First-principles data

[MACE-MPA-0 (machine-learned potential)] BaLaNO (R3m, #160): G_Hill = 41.80 GPa, E_VRH = 107.7 GPa, elastic tensor component C11 = 149.1 GPa, elastic tensor component C12 = 55.00 GPa, elastic tensor component C13 = 49.50 GPa, elastic tensor component C33 = 158.7 GPa
[MACE-MPA-0 (machine-learned potential)] LiZrPtGa intermetallic (F-43m, #216): G_Hill = 60.30 GPa, E_VRH = 159.7 GPa, elastic tensor component C11 = 194.1 GPa, elastic tensor component C12 = 130.4 GPa, elastic tensor component C44 = 92.33 GPa, isotropic Poisson ratio (VRH) = 0.324